First-principles data

| compound | system | functional | remark | result |
|---|---|---|---|---|
| N on O's site near the interface of amorphous Al2O3 on amorphous In3GaZn2O8 | 6.9 Å into the amorphous In3GaZn2O8 from interface 1, at a site bonded to 1 Ga + 1 In + 2 Zn | TASK | one site in one model; the glass itself may hold the carrier; includes a wider rearrangement of the stack; not converged with the cell's size; the same calculation in HSE06 missed its lab check | transition level above valence band of amorphous In3GaZn2O8 (+5/+3) 0.47 eV; transition level above valence band of amorphous In3GaZn2O8 (+3/-1) 0.76 eV |
| Si on Hf's site near the interface of amorphous HfO2 on amorphous In3GaZn2O8 | 2.5 Å into the amorphous HfO2 from interface 1, at a site bonded to 8 O | r2SCAN | one site in one model; the glass itself may hold the carrier; involves a charge at which the stack's own anions bond to each other; not converged with the cell's size; the same calculation in HSE06 missed its lab check | transition level above valence band of amorphous In3GaZn2O8 (+2/0) 0.12 eV |